LiBa2O6I [Fm-3m] by HSE06 => electron effective mass 0.58 m_0
Cd2SbPO6 [Cmcm] by HSE06 => electron effective mass 0.79 m_0
C34H16 [P2_1/c], under biaxial strain of -2.25% in the (001) plane, other dimensions fixed by r2SCAN+D3(BJ) => electron effective mass 1.12 m_0
HSbSe2 [C2/m] by rev-vdW-DF2 => electron effective mass 0.33 m_0
Ga2CS [P-4m2] by HISS => electron effective mass 0.26 m_0
Lu3Cu3SeS5 [P31m], +1.5% shear strain between [1-100] and [11-20] by r2SCAN (remark: doubtful) => electron effective mass 0.71 m_0
SrZnGe2O6 [R-3] by HSE06 => electron effective mass 0.38 m_0
Rb2InGaAs2O [Cm], at 1 GPa by GLLB-SC => electron effective mass 0.32 m_0
ordered Mg0.25Zn0.75O [Pmc2_1], shear strain of +1.5% between the [010] and [001] directions by r2SCAN => electron effective mass 0.25 m_0
Sr4PBiS [I4mm], at 1 GPa by HSE06 => electron effective mass 0.13 m_0
Al2PAs [R3m] by PBEsol (remark: doubtful: it relaxed to a cell whose proportions differ from the given one's by over 8%) => electron effective mass 0.31 m_0
Rb4KNaBi2 [P-6m2] by HLE17 => electron effective mass 0.14 m_0